Computed values

[PBEsol] Ga₂In₂AsSb₃ (Pmm2): formation energy = -0.10 eV per atom